Q: What does r²SCAN give for Al2Cu2SeSTe2 (No. 5)?
A: The ⟨d_NN⟩ (Al site, 4-fold coordination) is 2.486 angstrom.

Task: estimate the r2SCAN+D3(BJ) result for Al4O4I3Br (No. 8).
Answer: ⟨d_NN⟩ (Al site, 4-fold coordination) 1.931 angstrom

Task: estimate the GGA-PBEsol result for Al2Sr3As4 (No. 12).
Answer: ⟨d_NN⟩ (Al site, 4-fold coordination) 2.532 angstrom

Q: What does r²SCAN give for Al3InSb4 (No. 8)?
A: The ⟨d_NN⟩ (Al site, 4-fold coordination) is 2.685 angstrom.

Task: estimate the r²SCAN result for Ga3AlN3As (No. 8).
Answer: ⟨d_NN⟩ (Al site, 4-fold coordination) 2.024 angstrom

Q: What does r²SCAN give for Al2PAs (P21/m)?
A: The ⟨d_NN⟩ (Al site, 4-fold coordination) is 2.474 angstrom.

Q: What does r²SCAN give for Al6SbAs5 (No. 8)?
A: The ⟨d_NN⟩ (Al site, 4-fold coordination) is 2.536 angstrom.